With HSE06, we obtain for Ir on Al's site in wurtzite AlN (P63mc) (charge -1, spin 3/2, about C3v symmetry, nucleus: N with 3 Al at 1.84 Å and 1 Ir at 2.10 Å, 2.1 Å from the atom with the most spin) an isotropic ¹⁴N hfcc of 2.89 MHz, a nitrogen-14 anisotropic hyperfine parameter (A∥ − a)/2 of 0.66 MHz, an e²Qq/h (¹⁴N) of 1.70 MHz, a η_EFG of 0.00, a Voronoi spin population of the atom of 0.146 electrons and an integrated s spin density inside the atomic PAW sphere of 0.004 electrons.
With r2SCAN on HSE06 geometries, we obtain for Pd substituting for Si (Pd_{Si}) in β-Si₃N₄ (charge -2, spin 1, about Cs symmetry, nucleus: N with 3 Si at 1.74 to 1.76 Å, 3.0 Å from the atom with the most spin) (remark: in a test radical the isotropic part was over 25% off the all-electron value) an isotropic ¹⁴N hfcc of 2.94 MHz and a nitrogen-14 anisotropic hyperfine parameter (A∥ − a)/2 of 0.94 MHz.
With PBEsol on HSE06 geometries, we obtain for a defect pair of Si substituting for B and a missing N atom (Si_{B}–v_{N}) in c-BN (charge 0, spin 1, about C3v symmetry, nucleus: N with 4 B at 1.54 to 1.57 Å, 2.8 Å from the atom with the most spin, mean of 6 alike) an isotropic ¹⁴N hfcc of 5.09 MHz, a nitrogen-14 anisotropic hyperfine parameter (A∥ − a)/2 of 1.19 MHz and a Voronoi spin population of the atom of 0.043 electrons.
With r2SCAN on HSE06 geometries, we obtain for a defect pair of As substituting for N and Li substituting for Ga (As_{N}–Li_{Ga}) in alpha-GaN (charge -1, spin 1/2, about C3v symmetry, nucleus: N with 3 Ga at 1.89 to 1.90 Å and 1 Li at 1.96 Å, 3.05 Å from the atom with the most spin, mean of 3 alike) (remark: in a test radical the isotropic part was over 25% off the all-electron value) an isotropic ¹⁴N hfcc of 16.1 MHz and a nitrogen-14 anisotropic hyperfine parameter (A∥ − a)/2 of 4.93 MHz.